First-principles data

strontium silver oxide SrAgO2 (P4/mmm, tetragonal) by r2SCAN+D4 → mean atomic volume 14.7 Å3/atom
Sn2Ag4SeS3Te2 (P1, triclinic) by r2SCANh → ΔH_mix relative to Ag2SnSe2Te (Cmc21) and Ag2SnS2Te (Cmc21) -0.014 meV atom⁻¹
tantalum molybdenum carbide Ta3MoC4 (Pmmm, orthorhombic) by PET-MAD-S 1.6 (machine-learned potential) (remark: without LO-TO splitting) → highest Γ-point phonon frequency 641 cm⁻¹
gallium tin antimonide GaSnSb (P-3m1, trigonal), [1-100] axis strained uniaxially by -3% by DFT-PBEsol → electronic DOS in a window of about ±0.2 eV centered on the Fermi energy 0.063 states/eV per atom, ΔE vs. the undeformed cell 5.267 meV atom⁻¹, axial stress under uniaxial loading (tensile positive) -1.798 GPa
SrAl2S4 (I422) by PET-MAD-S 1.6 (machine-learned potential) → single-crystal elastic constant C44 26.50 GPa, Hill-averaged Poisson ratio 0.237, speed of sound (longitudinal, polycrystalline) 5.256 km/s, polycrystalline transverse sound velocity 3.084 km/s, θ_D from the mean sound velocity 354.8 K
ScPd2Ag intermetallic (P4/mmm, tetragonal) by DFT-r2SCAN → electronic DOS in a window of about ±0.2 eV centered on the Fermi energy 0.373 states/eV per atom, average Fermi velocity 2.550 10⁵ m/s, ħω_p (directional average) 2.607 eV, bare in-plane plasma frequency ω_p,ab 2.718 eV, Drude plasma energy ħω_p along the c axis 2.368 eV, ρ × λ (directional average) 43.73 10⁻¹⁶ Ω m²
silver silicide Ag4Si (Cmmm, orthorhombic) by PET-MAD-S 1.6 (machine-learned potential) → mean atomic volume 17.9 Å3/atom
Zr3PdZn2 intermetallic (P4mm, tetragonal) by MACE-MPA-0 (machine-learned potential) → Hill shear modulus 30.72 GPa, VRH Young's modulus 83.87 GPa, single-crystal elastic constant C11 132.9 GPa, single-crystal elastic constant C12 93.74 GPa, single-crystal elastic constant C13 97.35 GPa, single-crystal elastic constant C33 103.6 GPa